{"compound": "ordered WS1.75Te0.25", "space_group": "#6", "system": "substitutional I on the S site (site 6 of 7), 1 in every 28 substituted", "method": "PET-MAD-S 1.6+D3(BJ) (machine-learned potential)", "substitution energy [eV]": 1.85}
{"compound": "NbB2 (niobium diboride)", "space_group": "#164", "system": "substitutional Se on the B site, 1 in every 36 substituted", "method": "HSE06", "remark": "doubtful: it includes the strain energy of another functional's geometry", "substitution energy [eV]": 8.23}
{"compound": "anatase titanium(IV) oxide", "system": "substitutional As on the O site, 1 in every 20 substituted", "method": "SevenNet-0 (machine-learned potential)", "substitution energy [eV]": 7.09}
{"compound": "Ba2CuZnO4", "space_group": "#123", "system": "substitutional Al on the Cu site, 1 in every 4 substituted", "method": "LDA", "remark": "doubtful: it includes the strain energy of another functional's geometry", "substitution energy [eV]": -4.75}
{"compound": "WMoRhAl5", "space_group": "P4/mmm", "system": "Si substituting for Al (next to 6 Al, 2 Mo, 2 Rh and 2 W), 1 in 20", "method": "PBEsol", "substitution energy [eV]": -0.10}
{"compound": "Zr2Ti3Ir", "space_group": "R-3m", "system": "W substituting for Ti, 1 in 12", "method": "HSE06", "substitution energy [eV]": 0.25}
{"compound": "CaNi4Ga8", "space_group": "#12", "system": "substitutional Al on the Ni site, 1 in every 8 substituted", "method": "r²SCAN", "substitution energy [eV]": 0.95}
{"compound": "As2Se3 (diarsenic triselenide)", "space_group": "#12", "system": "substitutional Ti on the As site (3-fold site), 1 in every 12 substituted", "method": "rVV10", "remark": "doubtful", "substitution energy [eV]": -1.82}
{"compound": "YFe6Si6", "space_group": "#191", "system": "substitutional Ge on the Si site (site 2 of 3), 1 in every 18 substituted", "method": "PET-OMat-S (machine-learned potential)", "substitution energy [eV]": 0.56}
{"compound": "AgCd2GaS2Se2", "space_group": "#6", "system": "substitutional Al on the Ga site, 1 in every 4 substituted", "method": "LDA", "remark": "doubtful: it includes the strain energy of another functional's geometry", "substitution energy [eV]": -0.82}
{"compound": "L12 TiPd3", "system": "substitutional Si on the Pd site, 1 in every 24 substituted", "method": "N12", "substitution energy [eV]": 0.87}
{"compound": "MoSi2-type Ti2Pd", "space_group": "I4/mmm", "system": "W substituting for Pd, 1 in 9", "method": "LDA", "remark": "doubtful: it includes the strain energy of another functional's geometry", "substitution energy [eV]": 1.33}
{"compound": "α′-digallium trisulfide", "space_group": "#9", "system": "substitutional Pb on the Ga site (site 2 of 2), 1 in every 12 substituted", "method": "r²SCAN", "substitution energy [eV]": 2.17}
{"compound": "TiNbCAs", "space_group": "P-3m1", "system": "B substituting for C (next to 6 Nb), 1 in 8", "method": "r²SCAN", "substitution energy [eV]": 0.07}
{"compound": "Ag7Cu2In3", "space_group": "#6", "system": "substitutional Sn on the In site (12-fold site), 1 in every 9 substituted", "method": "HSE06", "substitution energy [eV]": 0.28}
{"compound": "Ni5GaBi", "space_group": "#123", "system": "substitutional In on the Bi site, 1 in every 4 substituted", "method": "r²SCAN", "substitution energy [eV]": -0.31}
{"compound": "wurtzite magnesium selenide", "system": "substitutional S on the Se site, 1 in every 18 substituted", "method": "PBEsol", "substitution energy [eV]": -0.36}
{"compound": "Sc3S4", "space_group": "P-1", "system": "Br substituting for S (5-fold site), 1 in 16", "method": "r2SCAN+D3(BJ)", "remark": "doubtful: it includes the strain energy of another functional's geometry", "substitution energy [eV]": 1.40}
{"compound": "HfNbN2", "space_group": "#187", "system": "substitutional Ta on the Nb site (site 1 of 2), 1 in every 12 substituted", "method": "PET-OMat-S (machine-learned potential)", "substitution energy [eV]": -0.11}
{"compound": "alpha-trizinc diphosphide", "space_group": "#137", "system": "substitutional Bi on the Zn site (site 3 of 3), 1 in every 24 substituted", "method": "r²SCAN", "substitution energy [eV]": 2.30}
{"compound": "Sc4C3", "space_group": "#220", "system": "substitutional As on the Sc site, 1 in every 16 substituted", "method": "r²SCAN", "substitution energy [eV]": 2.74}
{"compound": "zinc blende boron monophosphide", "space_group": "#216", "system": "substitutional Te on the B site, 1 in every 27 substituted", "method": "HSE06", "remark": "doubtful: it includes the strain energy of another functional's geometry", "substitution energy [eV]": 8.61}
{"compound": "W3MoS7Te", "space_group": "#156", "system": "substitutional Bi on the Te site, 1 in every 4 substituted", "method": "HSE06+D3(BJ)", "substitution energy [eV]": 1.42}
{"compound": "Ba2SiSe4", "space_group": "#11", "system": "substitutional Sn on the Si site, 1 in every 4 substituted", "method": "r2SCAN+rVV10", "substitution energy [eV]": 0.85}